Computed values

Task: estimate the r2SCAN shifted to the HSE06 gap result for LiAuO<sub>2</sub> (lithium gold oxide) (I4<sub>1</sub>22).
Answer: static refractive index n(0) 2.33, electronic part of the relative permittivity (ε<sub>el</sub>) 5.42, 589 nm refractive index 2.45, long-wavelength refractive-index anisotropy 0.294, birefringence value (Δn) at λ = 589 nm 0.354 and Abbe number V<sub>d</sub> 14

Task: estimate the r2SCAN+U shifted to the HSE06 gap result for BaMgCrF<sub>7</sub> (barium magnesium chromium fluoride) (P2<sub>1</sub>/c).
Answer: static refractive index n(0) 1.52, electronic part of the relative permittivity (ε<sub>el</sub>) 2.30, 589 nm refractive index 1.53, long-wavelength refractive-index anisotropy 0.011, birefringence value (Δn) at λ = 589 nm 0.012 and Abbe number V<sub>d</sub> 84

Task: estimate the r2SCAN+U+rVV10 shifted to the HSE06 gap result for CuMn<sub>3</sub>Br<sub>8</sub> (copper manganese bromide) (C2/m).
Answer: static refractive index n(0) 2.08, electronic part of the relative permittivity (ε<sub>el</sub>) 4.31, 589 nm refractive index 2.14, long-wavelength refractive-index anisotropy 0.130, birefringence value (Δn) at λ = 589 nm 0.186 and direct-transition absorption onset at α = 1 × 10⁴ cm⁻¹ 1.67 eV

Q: What does r2SCAN+U+rVV10 shifted to the HSE06 gap give for BaCrSn<sub>2</sub>F<sub>8</sub> (barium chromium tin fluoride) (P-1)?
A: The static refractive index n(0) is 1.80, the electronic part of the relative permittivity (ε<sub>el</sub>) is 3.23, the 589 nm refractive index is 1.84, the long-wavelength refractive-index anisotropy is 0.069, the birefringence value (Δn) at λ = 589 nm is 0.092 and the Abbe number V<sub>d</sub> is 23.

Task: estimate the r2SCAN shifted to the HSE06 gap result for HgAlF<sub>5</sub> (mercury aluminum fluoride) (Immm).
Answer: static refractive index n(0) 1.49, electronic part of the relative permittivity (ε<sub>el</sub>) 2.23, 589 nm refractive index 1.50, long-wavelength refractive-index anisotropy 0.022, birefringence value (Δn) at λ = 589 nm 0.024 and Abbe number V<sub>d</sub> 62

Q: What does r2SCAN+rVV10 shifted to the HSE06 gap give for rock-salt CaPo?
A: The static refractive index n(0) is 2.67, the electronic part of the relative permittivity (ε<sub>el</sub>) is 7.13, the 589 nm refractive index is 3.01, the direct-transition absorption onset at α = 1 × 10⁴ cm⁻¹ is 2.54 eV, the calculated absorption edge offset above E<sub>g</sub> is 0.47 eV and the direct-transition absorption onset at α = 10 × 10⁴ cm⁻¹ is 2.96 eV.

Q: What does r2SCAN+rVV10 shifted to the HSE06 gap give for Pb<sub>3</sub>I<sub>4</sub>Br<sub>2</sub> (R-3m)?
A: The static refractive index n(0) is 2.38, the electronic part of the relative permittivity (ε<sub>el</sub>) is 5.66, the 589 nm refractive index is 2.54, the long-wavelength refractive-index anisotropy is 0.060, the birefringence value (Δn) at λ = 589 nm is 0.077 and the Abbe number V<sub>d</sub> is 11.

Q: What does r2SCAN shifted to the HSE06 gap give for rhombohedral double perovskite Ba<sub>2</sub>BiSbO<sub>6</sub>?
A: The static refractive index n(0) is 2.15, the electronic part of the relative permittivity (ε<sub>el</sub>) is 4.63, the 589 nm refractive index is 2.23, the long-wavelength refractive-index anisotropy is 0.026, the birefringence value (Δn) at λ = 589 nm is 0.029 and the Abbe number V<sub>d</sub> is 19.

Task: estimate the r2SCAN+rVV10 shifted to the HSE06 gap result for KIn2TaCl8 (P-1).
Answer: static refractive index n(0) 2.17, electronic part of the relative permittivity (ε<sub>el</sub>) 4.72, 589 nm refractive index 1.81, long-wavelength refractive-index anisotropy 0.263, birefringence value (Δn) at λ = 589 nm 0.646 and direct-transition absorption onset at α = 1 × 10⁴ cm⁻¹ 1.68 eV

Task: estimate the r2SCAN shifted to the HSE06 gap result for CsCdRhF<sub>6</sub> (cesium cadmium rhodium fluoride) (Imma).
Answer: static refractive index n(0) 1.59, electronic part of the relative permittivity (ε<sub>el</sub>) 2.54, 589 nm refractive index 1.62, long-wavelength refractive-index anisotropy 0.060, birefringence value (Δn) at λ = 589 nm 0.089 and Abbe number V<sub>d</sub> 28

Task: estimate the r2SCAN+rVV10 shifted to the HSE06 gap result for In<sub>2</sub>PoS<sub>2</sub> (I4<sub>1</sub>md).
Answer: static refractive index n(0) 2.56, electronic part of the relative permittivity (ε<sub>el</sub>) 6.56, 589 nm refractive index 2.91, long-wavelength refractive-index anisotropy 0.077, birefringence value (Δn) at λ = 589 nm 0.035 and direct-transition absorption onset at α = 1 × 10⁴ cm⁻¹ 2.12 eV

Q: What does r2SCAN+rVV10 shifted to the HSE06 gap give for CsNpSnSe<sub>3</sub> (cesium neptunium tin selenide) (P2<sub>1</sub>/m)?
A: The static refractive index n(0) is 2.54, the electronic part of the relative permittivity (ε<sub>el</sub>) is 6.43, the 589 nm refractive index is 2.81, the long-wavelength refractive-index anisotropy is 0.500, the birefringence value (Δn) at λ = 589 nm is 0.573 and the direct-transition absorption onset at α = 1 × 10⁴ cm⁻¹ is 1.86 eV.

Q: What does r2SCAN+rVV10 shifted to the HSE06 gap give for C7H14BiNO2S2 (P21)?
A: The static refractive index n(0) is 1.89, the electronic part of the relative permittivity (ε<sub>el</sub>) is 3.57, the 589 nm refractive index is 1.95, the long-wavelength refractive-index anisotropy is 0.049, the birefringence value (Δn) at λ = 589 nm is 0.050 and the Abbe number V<sub>d</sub> is 21.

Q: What does r2SCAN+U+rVV10 shifted to the HSE06 gap give for CsNiVBr<sub>6</sub> (cesium nickel vanadium bromide) (C2)?
A: The static refractive index n(0) is 1.85, the electronic part of the relative permittivity (ε<sub>el</sub>) is 3.43, the 589 nm refractive index is 1.92, the long-wavelength refractive-index anisotropy is 0.048, the birefringence value (Δn) at λ = 589 nm is 0.071 and the direct-transition absorption onset at α = 1 × 10⁴ cm⁻¹ is 2.65 eV.

Task: estimate the r2SCAN shifted to the HSE06 gap result for PbF2 (Fm-3m).
Answer: static refractive index n(0) 1.80, electronic part of the relative permittivity (ε<sub>el</sub>) 3.25, 589 nm refractive index 1.84, Abbe number V<sub>d</sub> 35, direct-transition absorption onset at α = 1 × 10⁴ cm⁻¹ 5.86 eV and calculated absorption edge offset above E<sub>g</sub> 0.13 eV
In the lab, it shows a refractive index of 1.767 (CaF2 type, at 589 nm) and an electronic permittivity of 2.9 (fluorite, approximate value).

Task: estimate the r2SCAN shifted to the HSE06 gap result for chalcopyrite CuAlSe<sub>2</sub> (I-42d).
Answer: static refractive index n(0) 2.52, electronic part of the relative permittivity (ε<sub>el</sub>) 6.37, 589 nm refractive index 2.71, long-wavelength refractive-index anisotropy 0.014, birefringence value (Δn) at λ = 589 nm 0.001 and direct-transition absorption onset at α = 1 × 10⁴ cm⁻¹ 2.43 eV
As measured, it has a refractive index of 2.6 (chalcopyrite) and an electronic permittivity of 6.3 (chalcopyrite, from refractive index squared).

Task: estimate the r2SCAN+rVV10 shifted to the HSE06 gap result for Cs<sub>2</sub>LaPuSe<sub>4</sub> (cesium lanthanum plutonium selenide) (P2/m).
Answer: static refractive index n(0) 2.20, electronic part of the relative permittivity (ε<sub>el</sub>) 4.83, 589 nm refractive index 2.33, long-wavelength refractive-index anisotropy 0.133, birefringence value (Δn) at λ = 589 nm 0.206 and direct-transition absorption onset at α = 1 × 10⁴ cm⁻¹ 2.57 eV

Q: What does r2SCAN+rVV10 shifted to the HSE06 gap give for BiMgInBr<sub>6</sub> (bismuth magnesium indium bromide) (P-31c)?
A: The static refractive index n(0) is 2.14, the electronic part of the relative permittivity (ε<sub>el</sub>) is 4.59, the 589 nm refractive index is 2.28, the long-wavelength refractive-index anisotropy is 0.024, the birefringence value (Δn) at λ = 589 nm is 0.023 and the Abbe number V<sub>d</sub> is 9.9.

Task: estimate the r2SCAN+U shifted to the HSE06 gap result for Na<sub>2</sub>ScMoO<sub>4</sub> (sodium scandium molybdenum oxide) (P2/m).
Answer: static refractive index n(0) 2.03, electronic part of the relative permittivity (ε<sub>el</sub>) 4.11, 589 nm refractive index 2.09, long-wavelength refractive-index anisotropy 0.164, birefringence value (Δn) at λ = 589 nm 0.198 and Abbe number V<sub>d</sub> 20

Q: What does r2SCAN shifted to the HSE06 gap give for Y<sub>2</sub>(CN<sub>2</sub>)NCl (Cmmm)?
A: The static refractive index n(0) is 2.13, the electronic part of the relative permittivity (ε<sub>el</sub>) is 4.55, the 589 nm refractive index is 2.20, the long-wavelength refractive-index anisotropy is 0.135, the birefringence value (Δn) at λ = 589 nm is 0.149 and the Abbe number V<sub>d</sub> is 23.

Q: What does r2SCAN+rVV10 shifted to the HSE06 gap give for BaGdAuSe<sub>2</sub>S (Cmcm)?
A: The static refractive index n(0) is 2.68, the electronic part of the relative permittivity (ε<sub>el</sub>) is 7.18, the 589 nm refractive index is 2.94, the long-wavelength refractive-index anisotropy is 0.058, the birefringence value (Δn) at λ = 589 nm is 0.093 and the direct-transition absorption onset at α = 1 × 10⁴ cm⁻¹ is 2.47 eV.

Q: What does r2SCAN+U shifted to the HSE06 gap give for NiCaP2O7 (P-1)?
A: The static refractive index n(0) is 1.69, the electronic part of the relative permittivity (ε<sub>el</sub>) is 2.85, the 589 nm refractive index is 1.70, the long-wavelength refractive-index anisotropy is 0.025, the birefringence value (Δn) at λ = 589 nm is 0.027 and the Abbe number V<sub>d</sub> is 69.

Task: estimate the r2SCAN+rVV10 shifted to the HSE06 gap result for MgSnF<sub>4</sub> (magnesium tin fluoride) (C2).
Answer: static refractive index n(0) 1.72, electronic part of the relative permittivity (ε<sub>el</sub>) 2.94, 589 nm refractive index 1.76, long-wavelength refractive-index anisotropy 0.139, birefringence value (Δn) at λ = 589 nm 0.182 and Abbe number V<sub>d</sub> 21

Q: What does r2SCAN shifted to the HSE06 gap give for BaFeCd<sub>2</sub>H<sub>8</sub> (barium iron cadmium hydride) (P-3m1)?
A: The static refractive index n(0) is 2.17, the electronic part of the relative permittivity (ε<sub>el</sub>) is 4.72, the 589 nm refractive index is 2.25, the long-wavelength refractive-index anisotropy is 0.002, the birefringence value (Δn) at λ = 589 nm is 0.008 and the Abbe number V<sub>d</sub> is 20.

Task: estimate the r2SCAN+rVV10 shifted to the HSE06 gap result for Na(CH<sub>4</sub>ON<sub>2</sub>)Cl·H<sub>2</sub>O (C2).
Answer: static refractive index n(0) 1.54, electronic part of the relative permittivity (ε<sub>el</sub>) 2.37, 589 nm refractive index 1.55, long-wavelength refractive-index anisotropy 0.090, birefringence value (Δn) at λ = 589 nm 0.092 and Abbe number V<sub>d</sub> 54

Q: What does r2SCAN+rVV10 shifted to the HSE06 gap give for KInP2S7 (C2)?
A: The static refractive index n(0) is 2.24, the electronic part of the relative permittivity (ε<sub>el</sub>) is 5.00, the 589 nm refractive index is 2.34, the long-wavelength refractive-index anisotropy is 0.060, the birefringence value (Δn) at λ = 589 nm is 0.082 and the Abbe number V<sub>d</sub> is 15.

Q: What does r2SCAN+rVV10 shifted to the HSE06 gap give for Cs3GaAs2 (P21/c)?
A: The static refractive index n(0) is 2.47, the electronic part of the relative permittivity (ε<sub>el</sub>) is 6.13, the 589 nm refractive index is 3.01, the long-wavelength refractive-index anisotropy is 0.450, the birefringence value (Δn) at λ = 589 nm is 0.863 and the direct-transition absorption onset at α = 1 × 10⁴ cm⁻¹ is 1.67 eV.

Q: What does r2SCAN+rVV10 shifted to the HSE06 gap give for C<sub>9</sub>H<sub>12</sub>N<sub>2</sub>O<sub>6</sub> (P1)?
A: The static refractive index n(0) is 1.69, the electronic part of the relative permittivity (ε<sub>el</sub>) is 2.84, the 589 nm refractive index is 1.71, the long-wavelength refractive-index anisotropy is 0.233, the birefringence value (Δn) at λ = 589 nm is 0.258 and the Abbe number V<sub>d</sub> is 33.

Q: What does r2SCAN shifted to the HSE06 gap give for ordered ZnSe<sub>0.75</sub>S<sub>0.25</sub> (R3m)?
A: The static refractive index n(0) is 2.42, the electronic part of the relative permittivity (ε<sub>el</sub>) is 5.86, the 589 nm refractive index is 2.57, the long-wavelength refractive-index anisotropy is 0.002, the birefringence value (Δn) at λ = 589 nm is 0.001 and the direct-transition absorption onset at α = 1 × 10⁴ cm⁻¹ is 2.54 eV.

Q: What does r2SCAN+rVV10 shifted to the HSE06 gap give for Hg1 K2 Se2 Sn1 Te2 (Fmm2)?
A: The static refractive index n(0) is 2.68, the electronic part of the relative permittivity (ε<sub>el</sub>) is 7.17, the 589 nm refractive index is 3.11, the long-wavelength refractive-index anisotropy is 0.486, the birefringence value (Δn) at λ = 589 nm is 0.798 and the direct-transition absorption onset at α = 1 × 10⁴ cm⁻¹ is 1.89 eV.

Task: estimate the r2SCAN+rVV10 shifted to the HSE06 gap result for ordered Ga<sub>0.5</sub>Al<sub>0.5</sub>S (C2/c).
Answer: static refractive index n(0) 2.46, electronic part of the relative permittivity (ε<sub>el</sub>) 6.05, 589 nm refractive index 2.64, long-wavelength refractive-index anisotropy 0.066, birefringence value (Δn) at λ = 589 nm 0.084 and direct-transition absorption onset at α = 1 × 10⁴ cm⁻¹ 2.95 eV

Q: What does r2SCAN+U shifted to the HSE06 gap give for Sr<sub>3</sub>MnFeO<sub>7</sub> (strontium manganese iron oxide) (I4mm)?
A: The static refractive index n(0) is 3.48, the electronic part of the relative permittivity (ε<sub>el</sub>) is 12.1, the 589 nm refractive index is 2.28, the long-wavelength refractive-index anisotropy is 1.200, the birefringence value (Δn) at λ = 589 nm is 1.012 and the direct-transition absorption onset at α = 1 × 10⁴ cm⁻¹ is 0.84 eV.